Computed values

We ran r2SCAN+rVV10 on FrAuPo (space group Pmma) and found that its electron effective mass along the a axis is 0.14 m_0, its electron effective mass along the b axis is 0.45 m_0 and its c-axis electron effective mass is 0.61 m_0.
We ran r2SCAN on Ag3RuI2F6 (space group C2/m) and found that its largest sphere-integrated spin magnetic moment is 1.56 Bohr magnetons.
We ran r2SCAN+U on UNa2O3 (space group C2/m) and found that its electron density-of-states effective mass is 5.0 m_0, its NC (300 K) is 2.8e+20 cm^-3, its splitting between the lowest CB and the next like-spin CB is 0.38 eV, its energy of the opposite-spin conduction band minimum above the CBM is 0.66 eV, its hole effective mass is 28 m_0 and its mh* (DOS) is 14 m_0.
We ran r2SCAN on Ga3Cu4PdSr2 (space group P-4m2) and found that its ħω_p is 5.08 eV, its Fermi velocity vF (rms) is 6.50 ×10⁵ m/s, its interconnect figure of merit ρλ is 12.8 ×10⁻¹⁶ Ω m², its minimum unscreened plasma frequency is 3.93 eV, its ωp,max is 5.57 eV and its product of bulk resistivity and mean free path (ρ0λ) along the optimal axis is 10.5 ×10⁻¹⁶ Ω m².